optB88-vdW//rev-vdW-DF2 gives the reaction Ni(iPr-dad)2* → Ni(CH3CH(CH3)NCHCHNC(CH3)CH3)(iPr-dad)* + H* on Al-terminated Ni2Al3(10-11) (iPr-dad: 1,4-diisopropyl-1,4-diazabutadiene) (remark: the same calculation in rev-vdW-DF2 missed its lab check; a reactant or product has no intact minimum) an activation energy from the adsorbed reactant of 1.02 eV and an apparent activation energy relative to the gas-phase reactant of -1.75 eV.

optB88-vdW//rev-vdW-DF2 gives the reaction Cu(P(CH3)3)(Cp)* → Cu(Cp)* + P(CH3)3* on Al/Cu-terminated η2-CuAl(001) (axes b < c < a) (remark: the same calculation in rev-vdW-DF2 missed its lab check) an activation energy from the adsorbed reactant of 0.09 eV and an apparent activation energy relative to the gas-phase reactant of -1.97 eV.

RPBE//rev-vdW-DF2 predicts that TiCl4* dissociation to TiCl3* and Cl* on N(CH3)2-precovered (3.7 nm⁻²), Si-terminated C54-TiSi2(111) (1.36 nm² surface supercell) (remark: the surface itself rearranges; the layer rearranges into a higher form than its reference, and a lower one may exist) has an activation energy from the adsorbed reactant of 2.70 eV and an apparent activation energy relative to the gas-phase reactant of 2.66 eV.

rev-vdW-DF2 gives the reaction MoCp(CO)2* → Mo(CO)2* + (Cp)* on Mo(110) precovered with 11.4 O per nm² (1.75 nm² surface supercell) (remark: this method missed its lab check on clean surfaces' barriers; the layer has a lower arrangement that the search missed; the barrier may be far too high, as the path may not begin at the reactant's lowest pose; the surface itself rearranges; the layer rearranges into a higher form than its reference, and a lower one may exist; the saddle is mainly another motion than the bond's breaking) an activation energy from the adsorbed reactant of 3.18 eV.

r2SCAN+rVV10//rev-vdW-DF2 predicts that the reaction Ru(tmm)(CO)3* → Ru(CH2C(CH)CH2)(CO)3* + H* on Al-terminated RuAl(100) precovered with 14.9 Al per nm² (1.61 nm² cell, tmm: trimethylenemethane) (remark: the same calculation in rev-vdW-DF2 missed its lab check on clean surfaces' barriers; the surface itself rearranges; an adsorbed state may be short-lived; the layer is metastable; a lower path, on which other bonds change too, may exist) has an activation energy from the adsorbed reactant of 2.55 eV.

rev-vdW-DF2 gives N2H4* → NH2NH* + H* on EtCp-precovered Ir(111) (1.2 EtCp/nm²) (1.61 nm² surface supercell) (remark: this method missed its lab check on clean surfaces' barriers) an activation energy from the adsorbed reactant of 0.71 eV and a reverse barrier referenced to the products adsorbed separately of 0.83 eV.

optB88-vdW//rev-vdW-DF2 predicts that the reaction Hf(CH3)2Cp2* → Hf(CH3)2(Cp)* + (Cp)* on Hf/N-terminated HfN(100) (remark: the same calculation in rev-vdW-DF2 missed its lab check; an adsorbed state has a lower form, perhaps behind a barrier; the saddle is mainly another motion than the bond's breaking) has an activation energy from the adsorbed reactant of 0.91 eV.

rev-vdW-DF2 predicts that dissociation of adsorbed Al(CH3)ClF into adsorbed AlClF and CH3 on the Al-terminated (110) surface of D0₂₃ ZrAl3 (remark: this method missed its lab check; the top lies below the separated reactants or products) has an activation energy from the adsorbed reactant of 0.37 eV and an apparent activation energy relative to the gas-phase reactant of -1.63 eV.

rev-vdW-DF2 gives the reaction SiO* → O* + Si* on Si-terminated Mo3Si(110) precovered with 17.7 Si per nm² (1.35 nm² surface supercell) (remark: this method missed its lab check on clean surfaces' barriers; the surface itself rearranges; the barrier may be too high, as the path starts above the reactants' lowest state; the search may have missed a lower arrangement of the layer) an activation energy from the adsorbed reactant of 0.86 eV and a reverse barrier referenced to the products adsorbed separately of 1.07 eV.

rev-vdW-DF2 predicts that H elimination from adsorbed cyclo[C(CHCH2)CHCHCHCH] to adsorbed cyclo[C(CHCH2)CCHCHCH] plus adsorbed H on the Al-terminated NiAl(100) surface (remark: this method missed its lab check) has an activation energy from the adsorbed reactant of 2.04 eV.

r2SCAN+rVV10//rev-vdW-DF2 predicts that the dissociation of adsorbed SiH3Cl into adsorbed SiH2Cl and H on F-covered, Si-terminated tetragonal MoSi2(112) (16.9 F nm⁻²) (1.24 nm² surface supercell) (remark: the same calculation in rev-vdW-DF2 missed its lab check on clean surfaces' barriers; the surface itself rearranges; the layer has a lower arrangement that the search missed; the layer rearranges into a higher form than its reference, and a lower one may exist; may include a further rebuilding of the surface) has an activation energy from the adsorbed reactant of 1.66 eV.

RPBE//rev-vdW-DF2 gives the reaction AlCl3* → AlCl2* + Cl* on Al-terminated Al3Ti(110) precovered with 17.9 Ti per nm² (1.4 nm² cell) (remark: the surface itself rearranges; the program warned about an electronic state; an adsorbed state may be short-lived; it may split as it lands) an activation energy from the adsorbed reactant of 0.10 eV.

RPBE//rev-vdW-DF2 gives the reaction Mo(NH2)(CO)4* → Mo(CO)4* + NH2* on Mo/N-terminated β-Mo2N(001) (remark: a ligand is bound by another atom than usual; the top lies below the separated reactants or products) an activation energy from the adsorbed reactant of 0.75 eV.

optB88-vdW//rev-vdW-DF2 gives HCOOH* → HCOO* + H* on Ru(10-15) at a DMBD precoverage of 1.2 nm⁻² (1.69 nm² cell, dmbd: 2,3-dimethylbutadiene) (remark: the same calculation in rev-vdW-DF2 missed its lab check on clean surfaces' barriers; an adsorbed state may be short-lived) an activation energy from the adsorbed reactant of 0.44 eV.

r2SCAN+rVV10//rev-vdW-DF2 gives the elementary step cyclo[C(CH3)N(CH3)SiN(CH3)]* → SiN(C(CH3)(NCH3))(CH3)* on the Co(0001) surface (remark: the same calculation in rev-vdW-DF2 missed its lab check) an activation energy from the adsorbed reactant of 0.23 eV.

rev-vdW-DF2 gives the reaction cyclo[C(CH2CH3)(Si)CHCHCHCH]* → (EtCp)* + Si* on Co/Si-terminated CoSi2(110) (remark: this method missed its lab check) an activation energy from the adsorbed reactant of 0.65 eV.

RPBE//rev-vdW-DF2 predicts that the splitting of CH3CH* into CH3* and CH* on the scandium/silicon-terminated (010) face of ScSi (c the shortest axis, b the longest) has an activation energy from the adsorbed reactant of 0.98 eV.

r2SCAN+rVV10//rev-vdW-DF2 gives the reaction Cu(P(CH3)3)(acac)* → Cu(CH3C(O)CHC(CH2)O)(P(CH3)3)* + H* on Al-terminated θ-CuAl2(001) precovered with 15.9 Al per nm² (1.83 nm² cell, acac: acetylacetonate) (remark: the same calculation in rev-vdW-DF2 missed its lab check on clean surfaces' barriers; an adsorbed state may be short-lived; the surface itself rearranges) an activation energy from the adsorbed reactant of 1.27 eV.

optB88-vdW//rev-vdW-DF2 gives cyclo[C(CH3)(NCH3)N(CH3)Si]* → SiC(CH3)(NCH3)2* on Ni(111) (remark: the same calculation in rev-vdW-DF2 missed its lab check; a bond is so stretched that an adsorbate may be little more than its pieces; probably too high; only an estimate, as no saddle converged; further bonds break past the saddle) an activation energy from the adsorbed reactant of 1.19 eV.

RPBE//rev-vdW-DF2 gives the reaction AlH3(N(CH3)3)* → AlH3* + N(CH3)3* on Al/Sc-terminated Al3Sc(111) precovered with 2.5 Me-amd per nm² (2.03 nm² cell, Me-amd: N,N'-dimethylacetamidinate) (remark: the layer rearranges into a higher form than its reference, and a lower one may exist; it may split as it lands; only an estimate, as no saddle converged; the reactant is unbound in this method, so this means little) an activation energy from the adsorbed reactant of 0.24 eV.

r2SCAN+rVV10//rev-vdW-DF2 gives the dissociation step *SiCl2N(CH3)2 → *N(CH3)2 + *SiCl2 on the (0001) facet of Ti5Si3 terminated by both Si and Ti (remark: the same calculation in rev-vdW-DF2 missed its lab check; run without spin, with rev-vdW-DF2's change with spin added; the program warned about an electronic state) an activation energy from the adsorbed reactant of 1.60 eV.

optB88-vdW//rev-vdW-DF2 gives the reaction BH2Cl* → BH2* + Cl* on Rh(100) (remark: the same calculation in rev-vdW-DF2 missed its lab check) an activation energy from the adsorbed reactant of 0.02 eV and an apparent activation energy relative to the gas-phase reactant of -2.05 eV.

rev-vdW-DF2 predicts that the HfSi(210) surface reaction SiHBr2* → SiBr2* + H* (Si-terminated slab, cell edges b < c < a) (remark: this method missed its lab check) has an activation energy from the adsorbed reactant of 0.84 eV.

rev-vdW-DF2 gives the reaction AlH3(N(CH3)3)* → AlH2(N(CH3)3)* + H* on Al/Rh-terminated RhAl(110) precovered with 3.0 CH2CHCH2 per nm² (1.01 nm² surface supercell) (remark: this method missed its lab check on clean surfaces' barriers) an activation energy from the adsorbed reactant of 0.21 eV, an apparent activation energy relative to the gas-phase reactant of -2.11 eV and a difference in gas-referenced transition-state energy between the covered and clean surfaces (covered − clean) of 1.00 eV.

r2SCAN+rVV10//rev-vdW-DF2 gives H elimination from adsorbed SiH3N(CH3)2 to adsorbed SiH2N(CH3)2 on Si-terminated RhSi(011) (MnP-type, lattice axes b < a < c) carrying 7.6 Cl/nm² (1.58 nm² surface supercell) (remark: the same calculation in rev-vdW-DF2 missed its lab check on clean surfaces' barriers; the layer rearranges into a higher form than its reference, and a lower one may exist) an activation energy from the adsorbed reactant of 0.08 eV, an apparent activation energy relative to the gas-phase reactant of -1.06 eV and a difference in gas-referenced transition-state energy between the covered and clean surfaces (covered − clean) of 0.86 eV.

rev-vdW-DF2 gives H2* → 2 H* on aluminum/iridium-terminated IrAl(110) precovered with 2.9 N(CH3)2* per square nanometre (1.02 nm² surface supercell) (remark: this method missed its lab check on clean surfaces' barriers; the saddle is mainly another motion than the bond's breaking) an activation energy from the adsorbed reactant of 0.24 eV, a reverse barrier referenced to the products adsorbed separately of 1.60 eV and an apparent activation energy relative to the gas-phase reactant of 0.16 eV.

rev-vdW-DF2 gives CH3(ads) → CH2(ads) + H(ads) on Si-terminated PtSi(011), axes b < a < c, at an Si precoverage of 15.8 nm⁻² (1.58 nm² surface supercell) (remark: this method missed its lab check on clean surfaces' barriers; the surface itself rearranges; the layer rearranges into a lower form than its reference; the barrier may be too high, as the path starts above the reactants' lowest state; the search may have missed a lower arrangement of the layer) an activation energy from the adsorbed reactant of 2.27 eV.

RPBE//rev-vdW-DF2 predicts that the reaction Co(iPr-amd)2* → Co(CH3CH(CH2)NC(CH3)NCH(CH3)CH3)(iPr-amd)* + H* on Co/Si-terminated CoSi(100) precovered with 10.2 H per nm² (1.56 nm² cell, iPr-amd: N,N'-diisopropylacetamidinate) (remark: close to its periodic image, so may depend on the cell's size; may be bound too weakly, as this method favours another spin; the reactant is unbound in this method, so this means little) has an activation energy from the adsorbed reactant of 0.82 eV.

r2SCAN+rVV10//rev-vdW-DF2 gives SiCl4* → SiCl3* + Cl* on Ni/Si-terminated NiSi(111) with 0.6 iPr-dad per nm² (1.54 nm² cell, iPr-dad: 1,4-diisopropyl-1,4-diazabutadiene) (remark: the same calculation in rev-vdW-DF2 missed its lab check on clean surfaces' barriers; the saddle is mainly another motion than the bond's breaking) an activation energy from the adsorbed reactant of 0.45 eV and an apparent activation energy relative to the gas-phase reactant of -0.06 eV.

RPBE//rev-vdW-DF2 predicts that the reaction CH3C(CH2)O* → CH3C(CH)O* + H* on W(110) has an activation energy from the adsorbed reactant of 0.43 eV.

RPBE//rev-vdW-DF2 predicts that cleavage of iodine from surface-bound SiI2CH3, with SiICH3 and I both staying adsorbed, on Mo5Si3(110) terminated by silicon has an activation energy from the adsorbed reactant of 0.24 eV.